| Crystal | Symmetry | Functional | Formation energy [eV per atom] |
|---|---|---|---|
| lanthanum platinum germanide LaPtGe | I41md, tetragonal | r2SCAN | -1.2 |
| In2GaPSb2 | P3m1, trigonal | r2SCAN+SOC | -0.2 |